DFT results

Q: What does hybrid DFT (HSE06) give for Li₃Sc₂PuTe₆ [C2/m, no. 12]?
A: The calculated direct band gap is 1.35 eV.

Task: estimate the r2SCAN+rVV10 result for K₂Se₂S [Cmc2₁, no. 36].
Answer: calculated direct band gap 1.33 eV

Task: estimate the hybrid DFT (HSE06) result for prilocaine [P-1, no. 2].
Answer: calculated direct band gap 5.29 eV and calculated SOC-corrected band gap 5.29 eV

Task: estimate the hybrid DFT (HSE06) result for Rb2LiVF6 [Fm-3m].
Answer: calculated direct band gap 3.68 eV